[MACE-MPA-0 (machine-learned potential)] tetragonal CdMg2O4Zn in P4mm, tetragonal: softest optical mode frequency at q = 0 (negative if unstable) = 81.08 1/cm